* BaPt2SnBi (space group P21/m): r²SCAN+rVV10 interband ε2 (3 eV) 8.7, interband ε2 (5 eV) 7.9
* cubic PdAgZn₂ (space group Fm3̄m): r²SCAN interband ε2 (0.5 eV) 11, interband ε2 (0.75 eV) 3.5, interband ε2 (1 eV) 1.9, interband ε2 (1.25 eV) 1.2, interband ε2 (1.5 eV) 0.70, interband ε2 (2 eV) 0.38
* orthorhombic W₂RuIr₅ (space group Amm2): r²SCAN interband ε2 (3 eV) 37, interband ε2 (5 eV) 14
* monoclinic Y₆AuTe₅ (space group C2/m): r²SCAN+rVV10 interband ε2 (3 eV) 5.3, interband ε2 (5 eV) 8.8
* Mg2ZnSi2 (space group P-1): r²SCAN interband ε2 (0.5 eV) 24, interband ε2 (0.75 eV) 28, interband ε2 (1 eV) 19, interband ε2 (1.25 eV) 18, interband ε2 (1.5 eV) 19, interband ε2 (2 eV) 28
* tetragonal Zr₃Cu₂ (space group P4/mmm): r²SCAN interband ε2 (3 eV) 11, interband ε2 (5 eV) 10
* monoclinic Au₃AlSn₂ (space group Pm): r²SCAN interband ε2 (0.5 eV) 120, interband ε2 (0.75 eV) 73, interband ε2 (1 eV) 64, interband ε2 (1.25 eV) 46, interband ε2 (1.5 eV) 34, interband ε2 (2 eV) 23
* orthorhombic AuIn (space group Pnma): r²SCAN interband ε2 (3 eV) 6.9, interband ε2 (5 eV) 3.2
* orthorhombic Sc₄GeSe₃ (space group Cmmm): r²SCAN interband ε2 (0.5 eV) 9.9, interband ε2 (0.75 eV) 6.1, interband ε2 (1 eV) 4.3, interband ε2 (1.25 eV) 4.9, interband ε2 (1.5 eV) 5.7, interband ε2 (2 eV) 8.4
* tetragonal La₂CuGa₄Al₃ (space group P4̄m2): r²SCAN interband ε2 (3 eV) 17, interband ε2 (5 eV) 7.6
* LaRhSe (space group P3m1): r²SCAN interband ε2 (0.5 eV) 4.8, interband ε2 (0.75 eV) 4.6, interband ε2 (1 eV) 4.7, interband ε2 (1.25 eV) 19, interband ε2 (1.5 eV) 20, interband ε2 (2 eV) 17
* orthorhombic Ba₂Al₃Si (space group Pmm2): r²SCAN interband ε2 (0.5 eV) 7.8, interband ε2 (0.75 eV) 8.1, interband ε2 (1 eV) 10, interband ε2 (1.25 eV) 13, interband ε2 (1.5 eV) 12, interband ε2 (2 eV) 13
* orthorhombic NbV₅Mo₆ (space group Immm): r²SCAN interband ε2 (0.5 eV) 72, interband ε2 (0.75 eV) 40, interband ε2 (1 eV) 31, interband ε2 (1.25 eV) 30, interband ε2 (1.5 eV) 30, interband ε2 (2 eV) 27
* La3Pd (space group Pnma): r²SCAN interband ε2 (3 eV) 9.0, interband ε2 (5 eV) 5.3
* tetragonal RuZn₄ (space group I4/m): r²SCAN interband ε2 (3 eV) 13, interband ε2 (5 eV) 10
* monoclinic La₄AuPTe₂ (space group P2/m): r²SCAN+rVV10 interband ε2 (0.5 eV) 42, interband ε2 (0.75 eV) 27, interband ε2 (1 eV) 16, interband ε2 (1.25 eV) 11, interband ε2 (1.5 eV) 6.3, interband ε2 (2 eV) 4.4
* rhombohedral LaNi₄ZnGa₂ (space group R3̄m): r²SCAN interband ε2 (3 eV) 8.3, interband ε2 (5 eV) 6.5
* tetragonal La₂Pd₃CuGe₄ (space group P4̄m2): r²SCAN interband ε2 (3 eV) 8.2, interband ε2 (5 eV) 7.6
* MgIr2Al (space group P4/mmm): r²SCAN interband ε2 (0.5 eV) 24, interband ε2 (0.75 eV) 6.6, interband ε2 (1 eV) 3.1, interband ε2 (1.25 eV) 2.8, interband ε2 (1.5 eV) 4.2, interband ε2 (2 eV) 12
* rhombohedral CaSc₃Pd₈ (space group R3m): r²SCAN interband ε2 (0.5 eV) 96, interband ε2 (0.75 eV) 54, interband ε2 (1 eV) 38, interband ε2 (1.25 eV) 34, interband ε2 (1.5 eV) 26, interband ε2 (2 eV) 23
* orthorhombic Mg₃Sn₅ (space group Cmmm): r²SCAN interband ε2 (3 eV) 9.8, interband ε2 (5 eV) 2.5
* cubic BaRuAl₃ (space group Pm3̄m): r²SCAN interband ε2 (0.5 eV) 6.7, interband ε2 (0.75 eV) 6.1, interband ε2 (1 eV) 6.1, interband ε2 (1.25 eV) 6.4, interband ε2 (1.5 eV) 6.5, interband ε2 (2 eV) 9.4
* tetragonal CrCo₂Zn₂ (space group I4/mmm): r²SCAN interband ε2 (0.5 eV) 38, interband ε2 (0.75 eV) 31, interband ε2 (1 eV) 29, interband ε2 (1.25 eV) 27, interband ε2 (1.5 eV) 22, interband ε2 (2 eV) 32
* tetragonal Mg₅NiCu₄ (space group P4/mmm): r²SCAN interband ε2 (3 eV) 6.1, interband ε2 (5 eV) 3.4